* SiCl4 adsorbed on Co/Si-terminated CoSi(100) precovered with 1.3 iPr-amd per nm², 1.56 nm² cell, iPr-amd: N,N'-diisopropylacetamidinate: rev-vdW-DF2 (remark: this method missed its lab check on clean surfaces; the clean surface's cell may differ in width) adsorption energy difference from the bare surface (positive if weaker) 0.16 eV
* Rh(CH2CHCH2)3 on O-precovered Rh(211) (7.9 O/nm²), slab cell with a surface area of 1.78 nm²: r²SCAN+rVV10//rev-vdW-DF2 (remark: the same calculation in rev-vdW-DF2 missed its lab check on clean surfaces; an adsorbed state may be short-lived; it may split as it lands; the slab's lower magnetic state isn't used; it binds differently on the clean surface) adsorption energy difference from the bare surface (positive if weaker) 2.46 eV